DFT results

amorphous InGaZnO4 quenched at 270 K/ps, In atom (with a share of the trapped electrons; neighbours O at 2.04, 2.05, 2.23, 2.35 and 2.49 Å; nearest metal Ga at 3.00 Å; 2.1 Å from the defect) at an O vacancy (charge 0; the missing O was bonded to 2 In and 2 Zn; nearest metals Zn at 1.7 Å, In at 1.9 Å, In at 2.1 Å, Zn at 2.6 Å and Zn at 3.2 Å); HSE06 ΔSCF on r²SCAN geometries (remark: not checked against measurements; a learned potential made the glass); In 3d XPS binding energy shift vs. the mean over In atoms in the defect-free film: 0.10 eV